WC run on Bi2YLaO4Se2 (Amm2) (remark: doubtful: it includes the strain energy of another functional's geometry) finished: mixing enthalpy with respect to I4mm LaBiO2Se and I4mm YBiO2Se = 2.272 meV per atom